Calculated properties

At the PBEsol level, the band of the Mo-O stretch of O bonded to Ga and Mo (mixed with the Ga-O stretch of O bonded to Ga and Mo; one mode per cell) at the reacting site after the step O-H* + MoO2Cl2 → O-MoO2Cl* + HCl on GaAs(110) with OH and H coadsorbed one per site on all first-layer Ga and As atoms respectively (1.4 nm² surface cell) (remark: the product may have lower forms) shows a harmonic vibrational wavenumber ν̃ of 858 1/cm.

According to PBEsol, the band of the skeletal bend at Si bonded to C, N and two O (mixed with the skeletal bend at C bonded to two C and Si; skeletal bend at CH bonded to two C; the 2nd highest in wavenumber of 3 such; one mode per cell) at the reacting site after the step N-H* + SiPh(OMe)3 → N-SiPh(OMe)2* + MeOH on β-Si$_3$N$_4$(0001) with 6.0 NH$_2$/nm² and 6.0 NH/nm² (1.5 nm² surface cell) (remark: such values missed their lab check in r2SCAN+rVV10; the product may have lower forms; less sure, as it couples to atoms that were held) has a harmonic vibrational wavenumber ν̃ of 476 1/cm.

According to rev-vdW-DF2, the band of the symmetric Si-C stretch of CH3 bonded to Si (mixed with the symmetric Si-O stretch of O bonded to two Si; one mode per cell) at the reacting site before the step O-SiMe3* + SiH2Cl2 → O-SiH2Cl* + SiMe3Cl (earlier: SiMe3(NMe2) binds at O-H and loses NMe2 as HNMe2) on α-cristobalite SiO2(101) with 4.9 single silanols per nm² (1.6 nm² cell) (remark: such values missed their lab check in r2SCAN+rVV10; less sure, as it couples to atoms that were held) has a harmonic vibrational wavenumber ν̃ of 579 1/cm.

At the rev-vdW-DF2 level, the band of the scissor of SiH2 bonded to C and Si (one mode per cell) at the reacting site after the step SiH3CH3(g) → SiH2CH3* + H* (at the two atoms of one dimer (bare Si and bare Si)) on clean Si$_{0.25}$Ge$_{0.75}$(001)(2×1) (2.5 nm² surface cell) (remark: the product may have lower forms) shows a harmonic vibrational wavenumber ν̃ of 900 1/cm.

According to PBEsol, the band of the N-C stretch of CH2 bonded to C and N (mixed with the N-C stretch of CH3 bonded to N; 3 modes per cell) at the reacting site after the step Si-H* + Hf(NEtMe)4 → Si-Hf(NEtMe)3* + HNEtMe on Si(111) with a full monolayer of H in on-top sites (1.2 nm² surface cell) (remark: the product may have lower forms) has an ω$_{harm}$ (intensity-weighted mean) of 1166 1/cm.

At the r2SCAN level, a defect pair of B incorporated on the Ge sublattice and the O interstitial in zinc-blende SiGe (an ordered alloy, charge -1, Cs symmetry, local vibrational mode: the 7th highest of 11, mostly of atoms other than the defect's O and B) shows an ω$_{harm}$ of 421 1/cm.

At the rev-vdW-DF2 level, the band of the O-H stretch of OH bonded to Mo (one mode per cell) at the reacting site after the step O-MoCl4* + H2O → O-MoCl3(OH)* + HCl (earlier: MoCl5 binds at O-H and loses Cl as HCl) on hydroxylated α-Al$_2$O$_3$(0001) surface with 15.3 bridging OH groups per nm² (1.4 nm² surface cell) (remark: such values missed their lab check in r2SCAN+rVV10; the product may have lower forms) shows a harmonic vibrational wavenumber ν̃ of 3555 1/cm.

At the RPBE at r2SCAN's lattice level, a defect pair of a vacancy on the P sublattice and the H interstitial in GaP (charge 0, C2v symmetry, local vibrational mode: the highest of 3) (remark: the cell may be too small; may depend on the cell's size and k-points; rough, as the stretch pulls hard on its neighbours) shows an ω$_{harm}$ of 898 1/cm.

At the RPBE at r2SCAN's lattice level, a defect pair of W incorporated on the Hf sublattice and the H interstitial in HfZrO$_4$ (space group Pc) (polar orthorhombic phase, Hf and Zr in alternate (001) planes, charge -1, C1 symmetry, local vibrational mode: the 3rd highest of 3) shows an ω$_{harm}$ of 895 1/cm.

According to RPBE at r2SCAN's lattice, a defect pair of the F self-interstitial and the H interstitial in fluorite CaF$_2$ (charge 0, C3v symmetry, local vibrational mode: the 3rd highest of 4) has an ω$_{harm}$ of 530 1/cm.

At the PBEsol level, the band of the symmetric N-C stretch of CH3 bonded to N (mixed with the rock of CH3 bonded to N; 3 modes per cell) at the reacting site after the step O-H* + Hf(NMe2)4 → O-Hf(NMe2)3* + HNMe2 on AlN(10$\bar{1}$0) with OH and H coadsorbed one per site on all first-layer Al and N atoms respectively (0.9 nm² surface cell) (remark: the product may have lower forms) shows an ω$_{harm}$ (intensity-weighted mean) of 965 1/cm.

At the RPBE at r2SCAN's lattice level, a defect pair of N incorporated on the O sublattice and a vacancy on the Y sublattice in cubic Y$_2$O$_3$ (charge +2, C1 symmetry, local vibrational mode: the highest of 3) (remark: its lab check passed, but had no case like this) shows an ω$_{harm}$ of 1267 1/cm.

According to r2SCAN+rVV10, the band of the wag of CH2 bonded to C and Ir (one mode per cell) at the reacting site after the step Pt(MeCp)Me3 → C9H15Pt* + H* (Pt(MeCp)Me3 dissociates at a C-H bond of the ring's methyl) on Ir(111), with a quarter layer of O in fcc hollows (2×2) (1.0 nm² surface cell) (remark: such values missed their lab check in r2SCAN+rVV10; the product may have lower forms) has a harmonic vibrational wavenumber ν̃ of 1120 1/cm.

At the rev-vdW-DF2 level, the band of the bend of OH bonded to Ga (mixed with the bend of OH bonded to two Zn; the higher in wavenumber of 2 such; one mode per cell) at the reacting site before the step O-H* + O-AlMe2* → (O)2AlMe* + CH4 (earlier: AlMe3 monomer binds at O-H and loses Me as CH4) on amorphous InGaZnO$_4$ surface with 6.9 OH groups per nm² (1.2 nm² surface cell) (remark: such values missed their lab check in r2SCAN+rVV10; one small patch, and a learned potential made the glass) shows a harmonic vibrational wavenumber ν̃ of 956 1/cm.

At the r2SCAN level, a defect pair of Na incorporated on the Zn sublattice and S incorporated on the O sublattice in ZnO (charge +3, C1 but nearly Cs symmetry, local vibrational mode: the 6th highest of 6 found about its light atoms, mostly of atoms other than the defect's S, in a phonon gap) (remark: its lab check passed, but had no case like this; further local modes may be missing) shows an ω$_{harm}$ of 307 1/cm and a harmonic frequency with ³⁴S substituted for the defect's ³²S of 306 1/cm.

According to rev-vdW-DF2, the band of the C-H stretch of CH3 bonded to Al and Hf (the higher in wavenumber of 2 such; one mode per cell) at the reacting site after the step O-H* + AlMe3 → O-AlMe2* + CH4 on hydroxylated monoclinic HfO2(-111), with 2.3 terminal OH and 2.3 bridging OH per nm² (1.3 nm² cell) (remark: such values missed their lab check in r2SCAN+rVV10; the product may have lower forms) has a harmonic vibrational wavenumber ν̃ of 2925 1/cm.